DFT results

crystal  case  theory  remark  O 1s core ionization energy (relative to the vacuum level of the surface with no adsorbate, calibrated using one experimental peak) [eV]  O 1s binding energy shift relative to the substrate peak [eV]
fluorinated m-HfO₂(1̄11) at a coverage of 18.3 F atoms nm⁻²  O atom (bonded to C, and to Hf of the surface) of intact adsorbed dicobalt hexacarbonyl tert-butylacetylene, coverage = 0.76/nm2  HSE06 ΔSCF on r2SCAN+rVV10 geometries  its lab check passed, but had no case like this; the surface is metastable, as it has a lower form; a bond of the surface opens; less sure, as electrons probably drifted into a level that the hole pulls down  539.58  1.63
amorphous SiO₂ with 4.1 OH groups/nm²  surface O atom (bonded to Si, and to Si of the adsorbate; 0.4 Å below the adsorbate-free surface's top heavy atom) beside the adsorbed product of the step O-H* + SiHMe(OEt)2 → O-SiHMe(OEt)* + EtOH, coverage = 0.69/nm2  PBEsol ΔSCF on r2SCAN+rVV10 geometries  its lab check passed, but had no case like this; one small patch, and a learned potential made the glass; the surface is metastable, as it has a lower form; the product may have lower forms  537.92  -0.24